| crystal | system | method | remark | result |
|---|---|---|---|---|
| a free-standing (101) film of 6 cation layers cut from tetragonal (P42/nmc) ZrO2 | indexed on a 3.6 × 3.6 × 5.2 Å cell, with 2 H2O taken up on each face, doped with 2 N for O and 1 O vacancy per 45 Å² cell, dopants in the outermost cation layer | r²SCAN+rVV10 | not checked against measurements | mean doping-induced bond-vector change in cation layer 1 from the dopant-side face 0.37 Å; mean doping-induced bond-vector change in cation layer 2 from the dopant-side face 0.11 Å; mean doping-induced bond-vector change in cation layer 3 from the dopant-side face 0.03 Å; mean doping-induced bond-vector change in cation layer 4 from the dopant-side face 0.01 Å; mean doping-induced bond-vector change in cation layer 5 from the dopant-side face 0.01 Å; mean doping-induced bond-vector change in cation layer 6 from the dopant-side face 0.02 Å |
| gallium zinc oxide (amorphous, 5 Ga per 1 Zn) | H atom (neighbours Ga at 1.74 Å (which has 4 O), Zn at 1.74 Å (3 O); nearest O at 2.52 and 2.54 Å) at an O vacancy holding one H (charge 0; as H on metal; the missing O was bonded to 2 Ga and 2 Zn; nearest metals Zn at 1.8 Å, Ga at 1.9 Å, Ga at 2.0 Å, Zn at 2.2 Å and Ga at 3.3 Å) | HSE06 on r²SCAN geometries | a learned potential made the glass; it may ionize in a larger cell; this form is never the stable one in HSE06 | N<sub>s</sub>↑ − N<sub>s</sub>↓ in the atom's PAW sphere 0.026 electrons |
| the reaction (CH3)2NNH2* → CH3N(CH2)NH2* + H* on Rh(111) precovered with 7.9 NH per nm² | 1.01 nm² cell | optB88-vdW//rev-vdW-DF2 | the same calculation in rev-vdW-DF2 missed its lab check on clean surfaces' barriers; the barrier may be too high, as the path starts above the reactants' lowest state; it binds differently on the clean surface | ΔΔE_TS (covered − clean, each vs. gas phase) 1.61 eV |
| interstitial H near the interface of HfO2 on Ge(001) | 0.4 Å into the Ge from interface 2, the lower (001) face of Ge against HfO2, bonded to 1 O at charge +1, bonded to 1 O at charge -1 | r2SCAN meta-GGA | one site in one model; one charge is only metastable; its rebonding leaves an atom further out short of a bond; its depth differs with its charge; the same calculation in HSE06 missed its lab check | +1/0 CTL with respect to the VBM of Ge 2.36 eV |